compound & system & functional & remark & mean number of cations bound to N & mean bond length of N [Å] & mean Bader charge of N [e] & shortest distance from N to N [Å] & shortest distance from N to O vacancy [Å] & mean change in the bond vectors far from the dopants [Å] \\
\hline
free-standing rutile (P42/mnm) SnO$_{2}$(110) slab with 6 cation layers & 2×1 cell, bare, doped with 2 N for O and 1 O vacancy per 43 Å² cell, dopants in the middle layers & r2SCAN+rVV10 & not checked against measurements & 3 & 1.975 & -1.55 & 3.90 & 2.31 & 0.02 \\